Computed values

Calculations on an O atom (bonded to 2 Ga and 2 Zn; to 2 Ga and 1 Zn without the defect; 2.90 Å from the defect) at an O vacancy (charge +2; the missing O was bonded to 1 In, 1 Ga and 1 Zn; nearest metals In at 1.8 Å, Zn at 2.1 Å, Ga at 2.5 Å, Zn at 2.8 Å and Zn at 3.1 Å) in InGaZnO4 in a low-density amorphous state at 5.24 g/cm³ with DFT (r2SCAN) (remark: not checked against measurements; a learned potential made the glass; includes a lasting rearrangement of the glass; without the cell's charged background, about 0.2 eV higher per unit of positive charge; with the core hole its sign may differ) yield an initial-state contribution to the O 1s binding energy shift from the average over O atoms in the defect-free film of 0.55 eV and an initial-state ΔBE(O 1s) vs. the same atom without the defect of 0.36 eV.